Calculated properties

- InSe3 (P1, No. 1), two-dimensional crystal, number of layers: 1: r²SCAN+D3(BJ)-ATM (remark: doubtful) electron affinity 4.08 eV
- AgBSe2, neutral Se vacancy (4-fold site) in a sheet, cell size N_atoms = 32: HSE12 (remark: doubtful) electron affinity 3.98 eV
- AsGeSe (C2/m, No. 12), two-dimensional crystal, number of layers: 2: rVV10 electron affinity 4.61 eV
- BiSb3Se4Te2 (Cm, No. 8), two-dimensional crystal, number of layers: 3: DFT (LDA) (remark: doubtful) electron affinity 5.12 eV
- ordered Ga0.8Al0.2Sb (I-4, No. 82), (100) surface plane, 4.8 Å slab: DFT (r2SCAN) electron affinity 4.35 eV
- Ga2Al3P5 (R3m), (11-20) surface, 7.7 Å film: HSEsol electron affinity 4.14 eV
- InO3Sb (R3m, No. 160), (11-20) surface plane, 11.9 Å slab: DFT (r2SCAN) (remark: doubtful: the cells may differ in a second way, such as a distortion that only some of them made, so their differences needn't come from the stated change) electron affinity 3.72 eV
- Cu3InO2 (Cmce, No. 64), (110) surface plane, 9.2 Å slab: DFT (PBEsol) electron affinity 4.18 eV
- BaCa2P2 (P-3m1), (10-11) surface, 3.6 Å film: DFT (PBEsol) electron affinity 1.85 eV
- CdS2Se2Zn3 (Cm, No. 8), (010) surface plane, 4.0 Å slab: hybrid DFT (HSE06) electron affinity 3.14 eV
- BaI4 (P-1, No. 2), (010) surface plane, 15.7 Å slab: HSE12 electron affinity 4.09 eV
- HgSSe2Zn2 (Imm2, No. 44), (010) surface plane, 6.1 Å slab: DFT (r2SCAN) electron affinity 4.08 eV